{"compound": "CaAcAgTe3", "space_group": "P21/m", "system": "Ac-on-Ca antisite defect", "method": "r2SCAN+rVV10 with HSE06 band edges", "(0/+) CTL above the VBM [eV]": 1.45, "(0/+) CTL below the CBM [eV]": 0.03}
{"compound": "SrAgAsO4", "space_group": "Cmcm", "system": "Ag-on-Sr antisite defect, assuming phase equilibrium with the bulk decomposition products", "method": "r2SCAN with HSE06 band edges", "remark": "further charges may be stable", "defect formation energy E^f for a mid-gap Fermi level [eV]": 0.19}
{"compound": "PbGe(PO4)2", "space_group": "C2/c", "system": "(111) surface, ending in 2 O over Pb", "method": "r2SCAN meta-GGA", "calculated band gap energy at the crystal face [eV]": 3.64}
{"compound": "ErMgPd(0001)", "space_group": "P-62m", "system": "top layer Er3Pd, then Mg3Pd2 and, on the other side, top layer Mg3Pd2, then Er3Pd", "method": "r2SCAN meta-GGA", "mean specific surface energy [J m⁻²]": 1.15, "isotropic part of the mean tensile surface stress [N/m]": 0.6}
{"compound": "cubic antiperovskite Ca3GeO", "space_group": "Pm-3m", "system": "interstitial H", "method": "r2SCAN with HSE06 band edges", "zero-phonon line for electron capture in charge state 0 [eV]": 0.24, "dFC (electron capture, initial charge state 0) [eV]": 0.21, "average phonon energy for electron capture in charge state 0 [meV]": 24, "Huang–Rhys factor S (lower bound, electron capture, q = 0)": 9.1, "classical energy barrier to non-radiative electron capture by the defect in charge state 0 [eV]": 0.00}
{"compound": "La9AlSn2(101)", "space_group": "P4/mmm", "system": "top layer half a layer of La, then LaSn, 2 La and LaAl", "method": "r2SCAN meta-GGA", "surface energy γ [J m⁻²]": 0.9}
{"compound": "Tc3Se4I", "space_group": "P21/c", "system": "Br substitutional on I, under the most favorable growth conditions for the defect", "method": "r2SCAN+rVV10 with HSE06 band edges", "remark": "Its formation energy is below zero at every Fermi level, so either the crystal takes up this defect in bulk, or a competing phase that would limit it isn't listed", "defect formation energy E^f for a mid-gap Fermi level [eV]": -0.35}
{"compound": "Cd2GeP4", "space_group": "Pnma", "system": "O substitutional on P, 4c site (0.1, 0.25, 0.96)", "method": "HSE06 hybrid DFT", "(0/+) CTL above the VBM [eV]": 0.79, "(0/+) CTL below the CBM [eV]": 0.48, "(-/0) CTL above the VBM [eV]": 0.82, "(-/0) CTL below the CBM [eV]": 0.45}
{"compound": "tetragonal TlS(301)", "space_group": "I4/mcm", "system": "top layer S, then 2 Tl, from the bulk band edges", "method": "HSE06 hybrid DFT", "ionization energy [eV]": 5.0}
{"compound": "HfO2", "space_group": "Pca21", "system": "Sc substitutional on Hf adjacent to a Mg substitutional on Hf", "method": "HSE06 hybrid DFT", "binding energy of the complex for (Mg(Hf)-Sc(Hf))[3-] formed from Mg(Hf)[2-] + Sc(Hf)[-] (> 0 is attractive) [eV]": -0.28}
{"compound": "LaMn2Si2B(100)", "space_group": "P4/mmm", "system": "top layer half a layer of MnSi2, then LaMnB", "method": "r2SCAN meta-GGA", "displacement of surface manganese atoms away from the middle of the slab [Å]": -0.09, "displacement of surface silicon atoms away from the middle of the slab [Å]": -0.04}
{"compound": "L21 Co2MnAl", "system": "neutral Al vacancy, Al-rich", "method": "r2SCAN meta-GGA", "remark": "ends as Co on Al's site beside a vacancy of Co", "E_form [eV]": 2.9}
{"compound": "rhombohedral LaAlO3", "space_group": "R-3c", "system": "N on O's site next to N on O's site", "method": "r2SCAN meta-GGA", "metastable (-/0) CTL above the VBM [eV]": 1.75, "metastable (2-/-) CTL above the VBM [eV]": 1.80}
{"compound": "Cu10Hg3Zn2Sn5S20(20-1)", "space_group": "C2", "system": "top layer S (out of CuS2), then Zn, S, Cu, S, Sn, CuS2, Hg, CuS2, Sn, S, Cu, S, Zn, CuS2 and Sn, from the bulk band edges", "method": "r2SCAN meta-GGA", "ionization energy [eV]": 5.6}
{"compound": "BN", "system": "migration of the F interstitial, zinc-blende, 1+ charge state", "method": "CCSD(T) embedded in RPA+", "remark": "r2SCAN's barrier changed by +0.38 eV from the smaller supercell to the larger, so it may not be converged in the cell's size; r2SCAN's value in the smaller cell, where this and the later corrections are taken, differs from the larger cell's by 0.23 eV; The program warned of gap_may_close; A doubles amplitude reaches 0.22, so one determinant may be a poor start; this method missed its lab check", "migration barrier in all three dimensions [eV]": 1.76}
{"compound": "Ag2Ga2TeSe3(001)", "space_group": "C2", "system": "top layer Ag, then Te and, on the other side, top layer Se, then Ga", "method": "r2SCAN+rVV10", "mean specific surface energy [J m⁻²]": 0.45, "isotropic part of the mean tensile surface stress [N/m]": 0.3}
{"compound": "UNi2B2C(112)", "space_group": "I4/mmm", "system": "top layer B, then UNi2C", "method": "r2SCAN meta-GGA", "U magnetic moment (topmost sites, within atomic spheres) [μB]": 1.99}
{"compound": "CaPd2P2(112)", "space_group": "I4/mmm", "system": "top layer P, then CaPd2", "method": "r2SCAN meta-GGA", "surface energy γ [J m⁻²]": 0.8}
{"compound": "tetragonal ErPO4", "system": "Mn substitutional on Er", "method": "r2SCAN with HSE06 band edges", "full width at half maximum of the emission band at 300 K for electron capture at charge 0 [eV]": 0.84}
{"compound": "Ba2Ge2Te5", "space_group": "Pna21", "system": "interstitial H", "method": "DD-RSH-CAM", "(-/+) CTL above the VBM [eV]": 1.16, "(-/+) CTL below the CBM [eV]": 0.33}
{"compound": "GaAl2P3", "space_group": "Cc", "system": "P-on-Ga antisite defect", "method": "r2SCAN with HSE06 band edges", "unpaired electron count at charge +2": 0.00, "unpaired electron count at charge +1": 1, "unpaired electron count at charge 0": 0.00, "unpaired electron count at charge -1": 1}
{"compound": "CaAuSb(10-12)", "space_group": "P63/mmc", "system": "top layer AuSb, then 2 Ca", "method": "r2SCAN meta-GGA", "surface energy γ [J m⁻²]": 0.6}
{"compound": "C16H6O8Pb2", "space_group": "C2/m", "system": "N substitutional on O, Wyckoff position 8j (0.2, 0.19, 0.79), chemical potentials set by the decomposition products", "method": "r2SCAN+rVV10 with HSE06 band edges", "formation energy (charge +1, Fermi level at VBM) [eV]": 3.27, "formation energy (charge 0, Fermi level at VBM) [eV]": 2.73, "formation energy (charge -1, Fermi level at VBM) [eV]": 4.17}
{"compound": "Mn5GaSe8(110)", "space_group": "F-43m", "system": "top layer MnSe (out of MnSe2), then Se (out of MnSe2) and Mn3GaSe4", "method": "r2SCAN meta-GGA", "surface energy γ [J m⁻²]": 0.7}
{"compound": "SrSbAsO6(10-11)", "space_group": "P312", "system": "top layer O, then O and As, from the bulk band edges", "method": "r2SCAN meta-GGA", "ionization energy [eV]": 8.1}
{"compound": "rosiaite-type CaSb2O6(10-10)", "system": "top layer half a layer of CaO2, then Sb, from the bulk band edges", "method": "HSE06 hybrid DFT", "electron affinity (EA) [eV]": 3.7}
{"compound": "K2NiF4-type Ca2GeO4", "system": "Li substitutional on Ca", "method": "HSE06 hybrid DFT", "remark": "further charges may be stable", "(-/+) CTL above the VBM [eV]": 0.68, "(-/+) CTL below the CBM [eV]": 4.40}
{"compound": "hexagonal delafossite AgFeO2(11-20)", "system": "top layer half a layer of AgFeO2, then AgFeO2", "method": "r2SCAN+U", "displacement of surface silver atoms away from the middle of the slab [Å]": -0.07, "displacement of surface iron atoms away from the middle of the slab [Å]": -0.26, "displacement of surface oxygen atoms away from the middle of the slab [Å]": -0.02}
{"compound": "NbAs", "space_group": "I41md", "system": "single vanadium impurity atom", "method": "r2SCAN meta-GGA", "remark": "it replaces Nb; with a chemical potential of -1.35 eV for the replaced atom", "enthalpy of solution from the pure element [eV]": -0.59}
{"compound": "SrHgGeSe4(110)", "space_group": "Ama2", "system": "top layer 2 Se, then 2 Se and Hg", "method": "r2SCAN+rVV10", "azimuthally averaged tensile surface stress [N/m]": 0.7}
{"compound": "BiAsSe3", "space_group": "R3m", "system": "Se vacancy, crystallographic site 3a located at 0, 0, 0.82", "method": "r2SCAN+rVV10 with HSE06 band edges", "remark": "further charges may be stable", "(0/2+) CTL above the VBM [eV]": 0.71, "(0/2+) CTL below the CBM [eV]": 0.06}
{"compound": "La3BiO3(100)", "space_group": "C2/m", "system": "top layer O, then La2Bi, from the bulk band edges", "method": "HSE06 hybrid DFT", "electron affinity (EA) [eV]": 1.5}